We ran LAK on r2SCAN geometries on a Zn atom (neighbours O at 1.88, 1.93, 1.98 and 2.32 Å; nearest metal In at 2.80 Å; 4.78 Å from the defect) at an O vacancy holding one H (charge 0; as H on metal; the missing O was bonded to 2 In and 2 Zn; nearest metals Zn at 1.7 Å, Zn at 1.7 Å, In at 2.7 Å, Ga at 3.0 Å and In at 3.2 Å) in amorphous InGaZnO4 (cooled at 270 K/ps) (remark: a learned potential made the glass; the structure isn't a minimum in HSE06; it may ionize in a larger cell; this form is never the stable one in HSE06) and found that its site-projected s spin magnetisation (PAW sphere) is -0.001 electrons, its spin-up minus spin-down p occupancy of the atom's PAW sphere is 0.016 electrons and its spin-up minus spin-down d occupation in the atom's PAW sphere is 0.026 electrons.